crystal	symmetry	system	theory	volume [Å³/atom]
Zr5C2N3	R-3m	-1.5% biaxial strain in the (0001) plane	PET-MAD-S 1.6 (machine-learned potential)	12.3